{"compound": "Sc₂WN₄", "space_group": "Imma", "method": "r²SCAN", "E_form [eV atom⁻¹]": -1.43}
{"compound": "Ti₂GeWN₆", "space_group": "Pna2₁", "method": "r²SCAN", "E_form [eV atom⁻¹]": -0.89}
{"compound": "SiNH", "space_group": "Pmn2₁", "system": "no spin", "method": "r2SCAN+rVV10", "E_form [eV atom⁻¹]": -0.75}
{"compound": "MnCrOF₂", "space_group": "P-1", "method": "r2SCAN+U", "E_form [eV atom⁻¹]": -2.31}
{"compound": "Na5HfP3", "space_group": "P21/c", "method": "HSE06", "E_form [eV atom⁻¹]": -0.66}
{"compound": "MgZnSe2", "space_group": "P3m1", "method": "HSE06", "E_form [eV atom⁻¹]": -1.05}
{"compound": "Pd3Hg5Te", "space_group": "P-4m2", "method": "r2SCAN+rVV10", "E_form [eV atom⁻¹]": -0.19}
{"compound": "Co2RhSi", "space_group": "Pnma", "method": "r²SCAN", "E_form [eV atom⁻¹]": -0.39}
{"compound": "V₃₃Cr₃B₁₆As₆", "space_group": "C2", "method": "r²SCAN", "E_form [eV atom⁻¹]": -0.74}
{"compound": "Mn₄C", "space_group": "Pm-3m", "method": "r²SCAN", "E_form [eV atom⁻¹]": -0.08}
{"compound": "beryllium bromide (BeBr₂)", "space_group": "Pbcm", "method": "rev-vdW-DF2", "E_form [eV atom⁻¹]": -1.00, "experiment": "BeBr2 (Ibam): formation enthalpy -84.5 kcal/mol (298 K)"}
{"compound": "Ge₂Si₃Se₅", "space_group": "P2₁", "method": "r2SCAN+rVV10", "E_form [eV atom⁻¹]": -0.32}
{"compound": "Sc2V3Sb4", "space_group": "P63/mmc", "method": "r2SCAN+rVV10", "E_form [eV atom⁻¹]": -0.49}
{"compound": "Cu₃In₂Sb₄", "space_group": "P3", "method": "r2SCAN+rVV10", "E_form [eV atom⁻¹]": -0.04}
{"compound": "Ba₃YInSb₄", "space_group": "P-43n", "method": "r²SCAN", "E_form [eV atom⁻¹]": -1.09}
{"compound": "K₃Na₂Sr₃Nb₄Mo₄O₂₄", "space_group": "P4/mmm", "method": "r²SCAN", "E_form [eV atom⁻¹]": -2.64}